DFT results

Within r2SCAN+rVV10, anti-Ruddlesden–Popper Ca$_4$Bi$_2$O(001) covered by hexagonal Ti(10$\bar{1}$0) is found to have a minimum atom–atom distance between film and substrate of 2.87 Å and an interfacial dipole of 0.890 eV.
a hexagonal CdSe(0001)A/trigonal Ge$_2$Sb$_2$Te$_5$(0001) heterostructure, lattice match 2 was studied in r2SCAN+rVV10 with HSE06 band edges, where its E$_v$(CdSe) - E$_v$(Ge$_2$Sb$_2$Te$_5$) equals -0.511 eV and its E$_c$(CdSe) - E$_c$(Ge$_2$Sb$_2$Te$_5$) equals 0.614 eV.
Ti-terminated Ti$_2$AlN(0001) with a Ta(110) overlayer was studied in r2SCAN+rVV10, where its work of interfacial separation per unit area equals 5.11 J m-2, its work of adhesion (lesser of the work of separation and twice the metal surface energy) equals 5.11 J m-2, its wetting angle θ equals 38.1 degrees and its interfacial separation equals 2.44 Å.
Within DFT (r2SCAN), kesterite-type CZTS is found to have a calculated E$_g$^dir of 0.48 eV.
Ni$_9$Ge$_2$Si (P$\bar{3}$m1) was studied in DFT (r2SCAN), where its mean atomic volume equals 11 Å3/atom.
Fm-3m Li2S(111) on Pnma SrCaSn(100) was studied in r2SCAN+rVV10, where its interface separation energy equals 0.727 J m-2, its minimum atom–atom distance between film and substrate equals 2.87 Å and its interfacial dipole equals -0.387 eV.
F-43m InP(110) on Pnnm RuSb2(010) was studied in r2SCAN+rVV10, where its interface separation energy equals 1.30 J m-2, its minimum atom–atom distance between film and substrate equals 2.47 Å and its interfacial dipole equals 0.0811 eV.
an orthorhombic Sb$_2$Se$_3$(100)/orthorhombic BaTiO$_3$(010) heterostructure was studied in r2SCAN+rVV10 with HSE06 band edges, where its E$_v$(Sb$_2$Se$_3$) - E$_v$(BaTiO$_3$) equals 1.50 eV and its E$_c$(Sb$_2$Se$_3$) - E$_c$(BaTiO$_3$) equals -0.674 eV.
monoclinic SrNb$_2$O$_6$(010) covered by orthorhombic Sr$_2$Ta$_2$O$_7$(010) was studied in r2SCAN+rVV10, where its interface separation energy equals 0.839 J m-2, its minimum atom–atom distance between film and substrate equals 2.23 Å and its interfacial dipole equals -1.22 eV.
Within r2SCAN+rVV10, P212121 BaSiO3(001) on P63/mmc MoTe2(0001) is found to have an interface separation energy of 0.307 J m-2, a minimum atom–atom distance between film and substrate of 3.20 Å and an interfacial dipole of -0.337 eV.
Within r2SCAN+rVV10, the 1L-α-In$_2$Se$_3$ (octahedral In down)/Nb$_2$CS$_2$ interface is found to have a work of separation without relaxation of 0.264 J m-2, an interfacial spacing of 3.30 Å, a contact work function of 5.90 eV and an E$_{vac}$(with sheet) − E$_{vac}$(without sheet) of -1.49 eV.
ScAlO3 perovskite (Pnma) was studied in DFT (r2SCAN), where its crystallographic density D$_x$ equals 4.29 g/cm³, its formation energy with respect to competing phases equals 15 meV atom⁻¹ and its cohesive energy (E$_{coh}$) equals 6.80 eV per atom. Experiment gives it a density of 4.28 g/cm³ (perovskite).
orthorhombic Zn$_2$SnO$_4$(101) [spinel (111)] covered by hexagonal ZnO(10$\bar{1}$0) was studied in r2SCAN+rVV10, where its interface separation energy equals 1.86 J m-2, its minimum atom–atom distance between film and substrate equals 1.86 Å and its interfacial dipole equals 0.599 eV.
Fm-3m SrF2(111) on Pm-3m CsPbF3(100) was studied in r2SCAN+rVV10 with HSE06 band edges, where its E$_v$(SrF$_2$) - E$_v$(CsPbF$_3$) equals -4.25 eV and its E$_c$(SrF$_2$) - E$_c$(CsPbF$_3$) equals 2.06 eV.
α-AlAsO$_4$(0001) covered by rhombohedral Al$_2$O$_3$(0001), lattice match 2 was studied in r2SCAN+rVV10, where its interface separation energy equals 1.82 J m-2, its minimum atom–atom distance between film and substrate equals 1.74 Å and its interfacial dipole equals -0.685 eV.
Within r2SCAN+rVV10 with HSE06 band edges, a cubic CdF$_2$(111)/monoclinic Ta$_2$O$_5$(111) heterostructure is found to have an E$_v$(CdF$_2$) - E$_v$(Ta$_2$O$_5$) of -1.63 eV and an E$_c$(CdF$_2$) - E$_c$(Ta$_2$O$_5$) of -1.09 eV.
Within r2SCAN+rVV10 with HSE06 band edges, the cubic FeCo(110)/antifluorite Li$_2$O(111) contact (remark: this method failed a lab check: a barrier's change between two metals on one substrate) is found to have an n-type barrier height of 4.68 eV and a p-type barrier height of 1.98 eV.
monoclinic PbTi$_3$O$_7$(001) covered by fcc Pt(111) was studied in r2SCAN+rVV10, where its minimum atom–atom distance between film and substrate equals 2.01 Å and its interfacial dipole equals 1.41 eV.
Within r2SCAN+rVV10, monoclinic NiPS$_3$(001) covered by orthorhombic SrCO$_3$(001) is found to have an interface separation energy of 0.334 J m-2, a minimum atom–atom distance between film and substrate of 3.01 Å and an interfacial dipole of -0.421 eV.
Y3Si5 on Si(110) was studied in r2SCAN with HSE06 band edges (remark: this method failed a lab check: a barrier's change on adding atoms), where its n-type barrier height equals 0.417 eV and its p-type barrier height equals 0.702 eV.
Within r2SCAN+rVV10 with HSE06 band edges, a cubic GaP(110)/orthorhombic Sb$_2$S$_3$(100) heterostructure is found to have an E$_v$(GaP) - E$_v$(Sb$_2$S$_3$) of 0.720 eV and an E$_c$(GaP) - E$_c$(Sb$_2$S$_3$) of 1.15 eV.
a cubic ZnS(110)/tetragonal MgSiAs$_2$(100) heterostructure was studied in r2SCAN+rVV10 with HSE06 band edges, where its E$_v$(ZnS) - E$_v$(MgSiAs$_2$) equals -1.12 eV and its E$_c$(ZnS) - E$_c$(MgSiAs$_2$) equals 0.529 eV.
the CrGeTe$_3$ bilayer was studied in r2SCAN+rVV10 (remark: this method failed a lab check: work of separation), where its separation work equals 0.282 J m-2.
Within r2SCAN+rVV10 with HSE06 band edges, Fm-3m PbF2(111) on Fm-3m SrF2(111) is found to have an E$_v$(PbF$_2$) - E$_v$(SrF$_2$) of 2.35 eV and an E$_c$(PbF$_2$) - E$_c$(SrF$_2$) of -1.29 eV.
Within r2SCAN+rVV10 with HSE06 band edges, Fm-3m CaF2(110) on Cmc21 SrBi2Ta2O9(100) is found to have an E$_v$(CaF$_2$) - E$_v$(SrBi$_2$Ta$_2$O$_9$) of -2.53 eV and an E$_c$(CaF$_2$) - E$_c$(SrBi$_2$Ta$_2$O$_9$) of 3.23 eV.
cubic NaF(100) covered by tetragonal Ta$_4$N$_5$(001) was studied in r2SCAN+rVV10, where its minimum atom–atom distance between film and substrate equals 2.21 Å and its interfacial dipole equals 2.25 eV.
corundum-type titanium(III) oxide (partner: Ag(111)) was studied in DFT (r2SCAN), where its work of adhesion at the interface with Ag(111) calculated with the r2SCAN functional equals 1.39 J m-2, its wetting ratio with the silver (111) surface calculated using the r²SCAN meta-GGA equals 0.77 and its r2SCAN interface energy with Ag(111) equals 1.35 J m-2.
Within HSE06+SOC, Al$_x$Ga$_{1-x}$N (x = 0.1875)/In$_x$Ga$_{1-x}$N (x = 0.125), strained to Al$_{0.1875}$Ga$_{0.8125}$N (0001) (remark: this method failed a lab check: barrier for holes) is found to have an E$_v$(Al$_{0.1875}$Ga$_{0.8125}$N) - E$_v$(In$_{0.125}$Ga$_{0.875}$N) of -0.301 eV.
trigonal CaMg$_2$N$_2$(0001) covered by cubic Ir(111) was studied in r2SCAN+rVV10 (remark: this method failed a lab check: work of separation), where its interface separation energy equals 1.84 J m-2.
Hf2Ta2C3 (R-3m) was studied in DFT (r2SCAN), where its crystallographic density D$_x$ equals 13.73 g/cm³, its formation energy with respect to competing phases equals 3 meV atom⁻¹, its cohesive energy (E$_{coh}$) equals 8.27 eV per atom and its density of states at the Fermi level equals 0.22 per eV per atom.
NiZnAl2 (Pnma) was studied in DFT (r2SCAN), where its mean atomic volume equals 14 Å3/atom.
Within r2SCAN+rVV10, perovskite CaSnO$_3$(010) covered by α-Al(100) is found to have a minimum atom–atom distance between film and substrate of 1.87 Å and an interfacial dipole of 0.785 eV.